| formula | space group | case | theory | remark | γ_surf [J m-2] |
|---|---|---|---|---|---|
| SrZr2O5 | Pnma, orthorhombic | (201) facet | DFT-r2SCAN | - | 0.91 |
| Sc2IrGa | P4/mmm, tetragonal | (110) facet | DFT-r2SCAN | - | 1.42 |
| Cr3Si-type V3Pt | - | (211) facet | DFT-r2SCAN | - | 2.76 |
| AgZnGaTe3 | P-4, tetragonal | (001) facet | r2SCAN+rVV10 | - | 0.43 |
| alpha-zinc orthovanadate | - | (130) facet | r2SCAN+rVV10 | - | 0.92 |
| Sc5Ga3 | C2/m, monoclinic | (10-1) facet | DFT-r2SCAN | - | 1.37 |
| TlFe2Cl6 | C2/c | (110) surface | DFT-r2SCAN | - | 0.06 |
| Ba2YInSe5 | Cmc2_1, orthorhombic | (113) facet | DFT-r2SCAN | may be polar | 0.53 |
| Ti2NbBi | P4_2/mmc, tetragonal | (100) facet | DFT (LDA) | - | 1.73 |
| ZrNb2C2 | Immm, orthorhombic | (001) facet | DFT-r2SCAN | - | 2.72 |
| Rh3ZnAl2 | P4/mmm | (110) surface | DFT-r2SCAN | - | 2.16 |
| Sr3MgSi8 | R32 | (12-32) surface | DFT-r2SCAN | - | 0.79 |